First-principles data

We ran r2SCAN+rVV10 on a free-standing (001) slab of polar orthorhombic (Pca21) Hf0.5Zr0.5O2 with 6 cation layers (polar axis c, Hf and Zr in alternate planes, with 1 HCl taken up on each face per 26 Å² cell, faces named by its polarization as cut) (remark: not checked against measurements; the film left that phase as it relaxed, and what it became depends on the search) and found that its excess stress per surface in the direction of the 5.04 Å cell edge (positive values tensile) is -9.51 N/m, its excess stress per surface transverse to the 5.04 Å cell edge (positive values tensile) is -5.21 N/m and its abs. excess shear stress (per face, along the 5.04 Å cell axis) is 0.02 N/m.